DFT results

F on O's site in amorphous In-Ga-Zn oxide (In:Ga:Zn = 3:1:1), mean over sites, Fermi level at the conduction band minimum, against ½F2 and ½O2 by DD-PBE0 (remark: a learned potential made the glass; not checked against measurements; the sites that gave a value needn't be typical; some sites trap no further electrons; some of its traps are shallow in r2SCAN, and may ionise in a larger cell) → formation energy (charge -1) 0.33 eV
perovskite-phase BaZrO₃, I4/mcm film in (001) orientation, strained -3% along both in-plane directions, a ≤ b in the pseudocubic basis by PBEsol (remark: not checked against measurements) → lattice constant a 4.053 Å, lattice constant b 4.053 Å, lattice constant c 4.271 Å, volume per formula unit 70.14 Å³, mean bond angle at the anions that join octahedra 167.3 degrees